formula & symmetry & method & remark & maximum zone-center phonon frequency (no LO-TO splitting) [cm-1] \\
\hline
LaTiRh2Zn & I-4m2 & DFT-HSE06 & without LO-TO splitting & 249 \\